Calculated properties

- single H trapped at an O vacancy in amorphous In–Al–O with an In:Al cation ratio of 2:1, averaged over sites: DD-PBE0 + transition-state theory with r2SCAN prefactors (remark: a learned potential made the glass; not checked against measurements) common logarithm of the jump frequency in s⁻¹, lowest-barrier step from H on a metal to a hydroxyl group, charge +1, 100 °C -1.0, common logarithm of the jump frequency in s⁻¹, lowest-barrier step from H on a metal to a hydroxyl group, charge +1, 250 °C 3.1, common logarithm of the jump frequency in s⁻¹, lowest-barrier step from H on a metal to a hydroxyl group, charge +1, 400 °C 5.4
- low-density amorphous InGaZnO$_{4}$ (mass density 4.75 g/cm³) containing an H_i defect, averaged over sites: HISS + transition-state theory with r2SCAN prefactors (remark: a learned potential made the glass; not checked against measurements; leaves out hops that are too fast for the theory, which lowers the mean) log10 of the proton hop rate (s⁻¹) to another O, lowest-barrier hop, charge state +1, 250 °C 5.4, log10 of the proton hop rate (s⁻¹) to another O, lowest-barrier hop, charge state +1, 400 °C 7.1
- hydrogen interstitial (H_i) in a-In-Ga-Zn-O with In:Ga:Zn = 5:1:3, averaged over sites: HSE06 (relaxed in HSE06) + transition-state theory with r2SCAN prefactors (remark: a learned potential made the glass; not checked against measurements; leaves out hops that are too fast for the theory, which lowers the mean) log10 of the proton hop rate (s⁻¹) to another O, lowest-barrier hop, charge state +1, 400 °C 7.9
- substitutional chlorine impurity (Cl_O) in amorphous In-Ga-Zn-O of composition In:Ga:Zn = 1:1:4, averaged over sites: HSE06 (relaxed in HSE06) + transition-state theory with r2SCAN prefactors (remark: a learned potential made the glass; not checked against measurements; a lower hop is often missed; one hop doesn't show how mobile it is) log10(rate/s⁻¹) of the lowest-barrier Cl hop to a new site, q = +1, T = 100 °C -5.3, log10(rate/s⁻¹) of the lowest-barrier Cl hop to a new site, q = +1, T = 250 °C -0.1, log10(rate/s⁻¹) of the lowest-barrier Cl hop to a new site, q = +1, T = 400 °C 2.8
- O-vacancy defect in a-In-Sn-Zn-O of metal composition In:Sn:Zn = 3:1:2 (atomic), averaged over sites: HSE06 + transition-state theory with r2SCAN prefactors (remark: a learned potential made the glass; not checked against measurements; leaves out hops that are too fast for the theory, which lowers the mean) lg(k/s⁻¹) of lowest-barrier vacancy hopping at 250 °C in charge state +2 6.6, lg(k/s⁻¹) of lowest-barrier vacancy hopping at 400 °C in charge state +2 8.1
- fluorine interstitial (F_i) in a-In-Ga-Zn-O with In:Ga:Zn = 3:1:2, averaged over sites: r2SCAN + transition-state theory (remark: a learned potential made the glass; not checked against measurements; a lower hop is often missed; one hop doesn't show how mobile it is) log10(rate/s⁻¹) of the lowest-barrier F hop to a new site, q = -1, T = 100 °C -0.9, log10(rate/s⁻¹) of the lowest-barrier F hop to a new site, q = -1, T = 250 °C 3.1, log10(rate/s⁻¹) of the lowest-barrier F hop to a new site, q = -1, T = 400 °C 5.3
- H at an interstitial site of a-InGaSnZnO (In:Ga:Sn:Zn = 2:1:1:2), averaged over sites: HISS + transition-state theory with r2SCAN prefactors (remark: a learned potential made the glass; not checked against measurements; in r2SCAN it would probably ionise first at some sites) order of magnitude (log10) of the per-second rate of the lowest-barrier H hop among the metals at 100 °C, charge state -1 -1.0, order of magnitude (log10) of the per-second rate of the lowest-barrier H hop among the metals at 250 °C, charge state -1 3.1, order of magnitude (log10) of the per-second rate of the lowest-barrier H hop among the metals at 400 °C, charge state -1 5.4
- substitutional chlorine impurity (Cl_O) in amorphous In-Ga-Zn-O of composition In:Ga:Zn = 2:1:2, averaged over sites: HSE06 (relaxed in HSE06) + transition-state theory with r2SCAN prefactors (remark: a learned potential made the glass; not checked against measurements; a lower hop is often missed; one hop doesn't show how mobile it is) log10(rate/s⁻¹) of the lowest-barrier Cl hop to a new site, q = +1, T = 100 °C -6.1, log10(rate/s⁻¹) of the lowest-barrier Cl hop to a new site, q = +1, T = 250 °C -0.8, log10(rate/s⁻¹) of the lowest-barrier Cl hop to a new site, q = +1, T = 400 °C 2.1